Calculated properties

| Formula | System | Method | Remark | Thermochemical threshold energy at 0 K [eV] |
|---|---|---|---|---|
| gas-phase EI fragmentation pathway MoOBr + e⁻ → MoBr + O⁺ + 2e⁻ | - | ωB97M-V//ωB97X-D3(BJ) | not checked against measurements | 19.78 |
| gas-phase dissociative electron attachment e⁻ + MoO2(acac)2 → MoO2(acac) + acac⁻ | acac: acetylacetonato | B2GP-PLYP-D3(BJ)//ωB97X-D3(BJ) | not checked against measurements | 0.75 |
| dissociative electron capture by gaseous CF3CH2I to give CF3CHI⁻ and atomic hydrogen | parent molecule: 1,1,1-trifluoro-2-iodoethane | PBE0-D3(BJ)//ωB97X-D3(BJ) | not checked against measurements | 2.21 |
| gas-phase EI fragmentation pathway FeOCl + e⁻ → FeO + Cl⁺ + 2e⁻ | - | r2SCAN-D4//ωB97X-D3(BJ) | not checked against measurements; a ground state's spin is unsure | 17.06 |
| gas-phase dissociative ionization e⁻ + HfCpBr3 → HfBr3⁺ + Cp + 2 e⁻ | - | B2GP-PLYP-D3(BJ)//ωB97X-D3(BJ) | not checked against measurements | 12.26 |
| gas-phase ion-pair formation e⁻ + Ta(NtBu)Br3 → Ta(NtBu)Br2⁺ + Br⁻ + e⁻ | - | PBE0-D3(BJ)//ωB97X-D3(BJ) | not checked against measurements | 8.49 |
| gas-phase dissociative ionization e⁻ + AlCl(NHtBu) → AlCl⁺ + NHtBu + 2 e⁻ | - | PBE0-D3(BJ)//ωB97X-D3(BJ) | not checked against measurements | 11.40 |
| gas-phase dissociative ionization e⁻ + TaF5(NCMe) → TaF5⁺ + MeCN + 2 e⁻ | NCMe: acetonitrile | B2GP-PLYP-D3(BJ)//ωB97X-D3(BJ) | not checked against measurements | 14.42 |
| reaction ZrCl(NH2)3(g) + e⁻ → Zr(NH2)3⁺(g) + Cl(g) + 2e⁻ | - | r2SCAN-D4//ωB97X-D3(BJ) | not checked against measurements | 10.95 |
| gas-phase dissociative electron attachment e⁻ + ZnHMe → ZnMe⁻ + H | - | ωB97M-V//ωB97X-D3(BJ) | not checked against measurements | 2.60 |
| gas-phase dissociative electron attachment e⁻ + RuMeF → RuF + CH3⁻ | - | CCSD(T)//ωB97X-D3(BJ) | not checked against measurements | 2.60 |
| gas-phase DEA reaction e⁻ + AgBr → Ag + Br⁻ | - | r2SCAN-D4//ωB97X-D3(BJ) | not checked against measurements | -0.49 |
| gas-phase ion-pair formation e⁻ + AlCl3(NHMe2) → AlCl2(NHMe2)⁺ + Cl⁻ + e⁻ | - | r2SCAN-D4//ωB97X-D3(BJ) | not checked against measurements | 7.69 |
| Ge⁺ production in the gas phase through e⁻ + GeN → Ge⁺ + N + 2e⁻ | parent molecule: germanium mononitride | B2GP-PLYP-D3(BJ)//ωB97X-D3(BJ) | not checked against measurements; spin-contaminated | 11.03 |
| gas-phase dissociative electron attachment e⁻ + OPh → Ph⁻ + O | parent molecule: phenoxyl radical | r2SCAN-D4//ωB97X-D3(BJ) | not checked against measurements | 4.61 |
| the gas-phase dissociative electron attachment e⁻ + Si(SiH3)Cl2 → Si(SiH3)Cl + Cl⁻ | - | B2GP-PLYP-D3(BJ)//ωB97X-D3(BJ) | not checked against measurements | 0.08 |
| gas-phase dissociative ionization e⁻ + ZrCp2Cl → ZrCp2⁺ + Cl + 2 e⁻ | - | r2SCAN-D4//ωB97X-D3(BJ) | not checked against measurements | 10.53 |
| the gas-phase ion-pair formation e⁻ + TeH(CF3) → Te(CF3)⁺ + H⁻ + e⁻ | - | B2GP-PLYP-D3(BJ)//ωB97X-D3(BJ) | not checked against measurements | 11.34 |
| SiH3⁻ + Si DEA channel of gaseous Si(SiH3) | - | CCSD(T)//ωB97X-D3(BJ) | not checked against measurements | 1.10 |
| the gas-phase dissociative electron attachment e⁻ + TiCl4(NCMe) → TiCl3(NCMe) + Cl⁻ | NCMe: acetonitrile | ωB97M-V//ωB97X-D3(BJ) | not checked against measurements | -0.69 |
| reaction SnCl3(g) + e⁻ → SnCl2⁺(g) + Cl(g) + 2e⁻ | - | B2GP-PLYP-D3(BJ)//ωB97X-D3(BJ) | not checked against measurements | 11.71 |
| gas-phase dissociative electron attachment e⁻ + RhCp(PH3) → RhCp⁻ + PH3 | - | B2GP-PLYP-D3(BJ)//ωB97X-D3(BJ) | not checked against measurements; a ground state's spin is unsure | 1.07 |
| gas-phase dissociative ionization e⁻ + HMe-amd → CH3NC(CH3)NH⁺ (rearranged) + CH3 + 2 e⁻ | parent molecule: N,N'-dimethylacetamidine | B2GP-PLYP-D3(BJ)//ωB97X-D3(BJ) | this method's mean absolute error is over its lab check's limit | 9.50 |
| gas-phase dissociative ionization e⁻ + Sc(OMe) → Sc⁺ + OCH3 + 2 e⁻ | - | r2SCAN-D4//ωB97X-D3(BJ) | not checked against measurements; an electronic state is unsure | 10.73 |
| gas-phase EI fragmentation pathway CoS2 + e⁻ → CoS + S⁺ + 2e⁻ | - | r2SCAN-D4//ωB97X-D3(BJ) | not checked against measurements; a ground state's spin is unsure | 13.23 |
| the gas-phase dissociative ionization e⁻ + CuCp(OH) → CuCp + OH⁺ + 2 e⁻ | - | B2GP-PLYP-D3(BJ)//ωB97X-D3(BJ) | not checked against measurements; the double hybrid and the other functionals disagree | 15.09 |
| dissociative electron capture by gaseous SiHBrI to give SiBrI⁻ and atomic hydrogen | - | PBE0-D3(BJ)//ωB97X-D3(BJ) | not checked against measurements | 0.40 |
| gas-phase negative ion formation via e⁻ + SiF2Cl2 → SiF2Cl + Cl⁻ | - | PBE0-D3(BJ)//ωB97X-D3(BJ) | not checked against measurements | 1.28 |
| CN⁺ + C2F5 + 2e⁻ fragmentation channel of gas-phase C2F5CN under electron impact | parent molecule: pentafluoropropionitrile | CCSD(T)//ωB97X-D3(BJ) | - | 18.72 |
| gas-phase DI process e⁻ + Sr(O2CH) → Sr + O2CH⁺ + 2e⁻ accompanied by isomerization of the fragment ion | - | r2SCAN-D4//ωB97X-D3(BJ) | not checked against measurements | 12.59 |
| gas-phase dissociative electron attachment e⁻ + GeMe3Et → GeMe3 + C2H5⁻ | - | r2SCAN-D4//ωB97X-D3(BJ) | not checked against measurements | 3.41 |
| gas-phase dissociative electron attachment e⁻ + TiMeF2 → TiMeF⁻ + F | - | B2GP-PLYP-D3(BJ)//ωB97X-D3(BJ) | not checked against measurements; spin-contaminated | 5.87 |